crystal, symmetry, case, functional, remark, result
In6NP4As, P3m1, at 0.5 GPa, optPBE-vdW, -, calculated E_g 0.0 eV
SrAlGaSe4, No. 40, -, r2SCAN meta-GGA, -, density 4.371 g/cc; average nearest-neighbor distance 2.520 angstrom; lattice parameter a 11.05 angstrom; cell parameter along the b axis 11.01 angstrom; cell length c 6.251 angstrom; avg. NN distance at the Sr site (8 neighbors) 3.279 angstrom
Li2CdPbO4, No. 121, -, r2SCAN meta-GGA, doubtful: it relaxed to a cell whose proportions differ from the given one's by over 8%, cell volume per atom 13 Å3/atom
Ga3P2As, No. 44, at the lattice parameters of Al3P2As, HSE06 hybrid DFT, -, calculated E_g^dir 2.254 eV
Ta5ZrC3, No. 156, -, r²SCAN+D3(BJ)-ATM, -, ΔE_f -0.7 eV atom⁻¹
BeCd2Zn5Te8, No. 160, -, DFT (PBEsol), -, calculated E_g^dir 0.965 eV
YSc2InN4, No. 47, ε_biax = +2.25% in the (010) plane, sX-LDA, -, calculated E_g 1.5 eV
PdTl2Br6, No. 225, -, r²SCAN+SOC, -, cell volume per atom 30 Å3/atom